Simulation summary

Within DFT (PBEsol), Sr2Mg3O5 (Immm) is found to have an enthalpy of formation of -2.63 eV atom⁻¹.

Ta3Mg (P4/mmm) was studied in r2SCAN+SOC, where its atomic volume equals 18.5 Å³ per atom.

Within PET-OMAD-S (machine-learned potential), In4PAs2Sb (P-42m) is found to have an enthalpy of formation of -0.15 eV atom⁻¹.

Within MACE-MPA-0 (machine-learned potential), WCuNi2 (I-4m2) is found to have an elastic stiffness constant C44 of 126.2 GPa, a Poisson's ratio (Voigt–Reuss–Hill average) of 0.330, a polycrystalline P-wave velocity of 5.274 km/s, a transverse wave speed cT in a polycrystalline solid of 2.659 km/s and a θD from elastic constants of 385.1 K.

LiPtH (P4/mmm) was studied in r2SCAN+SOC, where its enthalpy of formation equals -0.40 eV atom⁻¹.

Within hybrid DFT (HSE06), Rb2Cu2HfS4 (C222) (-1.5% uniaxial strain along [001]) is found to have a computed Eg (direct) of 3.559 eV, a strain energy Es of 1.168 meV atom⁻¹ and a uniaxial tensile stress (negative in compression) of -0.997 GPa.

TiTaWRh (F-43m) was studied in DFT (r2SCAN), where its mean magnitude of the group velocity on the Fermi surface equals 3.842 10⁵ m/s, its Drude ħω_p (rms average over x, y and z) equals 3.142 eV and its direction-averaged ρλ equals 23.25 10⁻¹⁶ Ω m².

TiPt2S2Se4 (P3m1) (under 4 GPa) was studied in GFN1-xTB (tight binding) (remark: without LO-TO splitting), where its highest Γ-point phonon frequency equals 286 cm⁻¹.

Within r2SCAN+D3(BJ), Li2Ag2SeS (Pm) is found to have a maximum zone-centre phonon frequency ω_max of the modelled cell of 423.8 cm⁻¹.

Se2S (C2) (under biaxial strain of -1.2% in the (010) plane) was studied in DFT (LDA), where its computed Eg (direct) equals 1.447 eV.

Within DFT (PBEsol), Li4CaSb2 (R-3m) is found to have an a of 4.635 angstrom, a c-axis length of 23.98 angstrom, a ρ of 3.477 g cm⁻³ and an average nearest-neighbour interatomic distance of 2.801 angstrom.

Cd2ZnSeTe2 (P3m1) was studied in PET-OMAD-S (machine-learned potential), where its elastic stiffness constant C44 equals 13.71 GPa, its Poisson's ratio (Voigt–Reuss–Hill average) equals 0.337, its polycrystalline P-wave velocity equals 3.415 km/s, its transverse wave speed cT in a polycrystalline solid equals 1.693 km/s and its θD from elastic constants equals 182.0 K.